DFT results

| compound | symmetry | case | functional | remark | calculated E_gap [eV] |
|---|---|---|---|---|---|
| Nb₂CuAl₃ | No. 194 | (10-10) slab, 4.4 Å thick | r2SCAN | - | 0.0 |
| Cd₄ZnS₄Te | No. 160 | (11-20) slab, 6.2 Å thick | HSE06 | - | 2.5 |
| Ta2CSeS | P2/m | - | LDA | - | 0.0 |
| Ta₂NbWC₃ | No. 160 | (11-20) slab, 4.6 Å thick | optPBE-vdW | - | 0.0 |
| Ag₅Sn | No. 12 | (100) slab, 9.5 Å thick | mBEEF | - | 0.0 |
| Nb₂Au | No. 129 | (100) slab, 8.4 Å thick | r²SCAN+rVV10 | - | 0.0 |
| Mg2Hf2Ti | I4/mmm | (110) surface, 4.2 Å film | HSE06 | - | 0.0 |
| Bi3SbS6 | Cmc21 | (100) surface, 10.9 Å film | HSE06 | doubtful: the cells may differ in a second way, such as a distortion that only some of them made, so their differences needn't come from the stated change | 2.4 |